First-principles data

| compound | space group | system | functional | remark | VBM depth below vacuum [eV] | experiment |
|---|---|---|---|---|---|---|
| (10-10) NaLi₂H₃ surface | P-3m1 | 7.9 Å thick film | LDA | - | 3.53 | - |
| silver tetrachloroaluminate | C2/m | 2D sheet, 1 ML | PBE+D3(BJ) | - | 6.36 | - |
| (100) PbSbS₂Br surface | C2/m | 13.7 Å thick film | r²SCAN | - | 5.55 | - |
| CdPb₂Br₆ | - | 2D sheet | r²SCAN | - | 7.20 | - |
| (010) Sb₂SSeTe surface | P2₁/m | 4.1 Å thick film | PBEsol | - | 5.27 | - |
| CaH₂O₂ | - | 2D sheet | HSE06@PBE | - | 6.36 | - |
| BiSbSTe₂ | R3m | 2D sheet, 1 ML | optB88-vdW | doubtful | 5.36 | - |
| (010) beta-NaFeO2-type magnesium silicon nitride surface | - | 16.2 Å thick film | PBE+D3(BJ) | - | 5.62 | - |
| (110) zinc-blende Si₀.₅Ge₀.₅ surface | F-43m | 9.8-Å-thick slab passivated with hydrogen | PBE | - | 4.52 | - |
| (11-20) ordered Mg₀.₅Zn₀.₅O surface | P3m1 | 4.9 Å thick film | r²SCAN | - | 5.83 | - |
| (10-10) Mg₆S₃Te₂Se surface | P31m | 6.4 Å thick film | PBE | - | 5.86 | - |
| ordered In₀.₅Ga₀.₅Se | P-3m1 | 2D sheet, N = 2 layers | r2SCAN+D3(BJ) | - | 5.73 | - |
| (010) hafnium silicate surface | Cmmm | 13.0 Å thick film | PBE | - | 7.47 | - |
| SnGeS2 | Cm | (010) surface, 5.8 Å film | r²SCAN | - | 4.24 | - |
| (100) ordered PbSe₀.₆Te₀.₄ surface | C2/m | 19.1 Å thick film | PBEsol | - | 4.72 | - |
| ordered Hf₀.₅Zr₀.₅S₁.₅Te₀.₅ | Cm | 2D sheet, N = 3 layers | r²SCAN | doubtful: the smearing may have much effect on the result | 5.16 | - |
| (11-20) Li₄CaMgSi₂ surface | R3m | 6.7 Å thick film | PBEsol | - | 3.50 | - |
| (001) clinopyroxene magnesium metagermanate surface | C2/c | 5.1 Å thick film | PBE | - | 6.35 | - |
| HfZrSeO5 | - | sheet | SCAN | doubtful | 5.14 | - |
| WSSe | R3m | 2D sheet, N = 2 layers | r²SCAN | doubtful | 5.81 | - |
| (11-20) ZnGePAs surface | R3m | 3.9 Å thick film | PBEsol | - | 5.47 | - |
| ordered HfSe₀.₅S₁.₅ | - | 2D sheet | HSE03 | - | 6.49 | - |
| (110) B1 zinc oxide surface | - | 6.0 Å thick film | r²SCAN | - | 5.33 | ZnO (P63mc): ionisation energy = 7.4 eV |
| (11-20) MgBi₂TiO₆ surface | R-3 | 11.3 Å thick film | PBE+rVV10L | - | 5.69 | - |
| (11-20) ScInAlN₃ surface | P3m1 | 6.2 Å thick film | PBEsol | - | 4.47 | - |
| (110) γ-copper(I) bromide surface | - | 4.0 Å thick film | RPBE | - | 4.60 | - |
| GeBiSbTe₄ | R3m | 2D sheet, 1 ML | LDA | doubtful | 4.56 | - |
| (110) lithium metagermanate surface | Cmc2₁ | 4.8 Å thick film | PBEsol | - | 5.95 | - |
| antimony tribromide | C2/m | 2D sheet, N = 4 layers | PBE+D3 | - | 6.51 | - |
| (11-20) 4H-zinc sulfide surface | - | 9.5 Å thick film | PBEsol | - | 6.13 | ZnS (phase not stated): ionisation energy = 7.5 eV |
| indium monoselenide | R3m | 2D sheet, 1 ML | r2SCAN+D4 | - | 6.30 | - |
| YScInN₃ | - | film, in (010) orientation,, film thickness ~7 Å, plane indexed on the ordered lattice, Lu replacing the outermost Y atoms | rev-vdW-DF2 | - | 4.23 | - |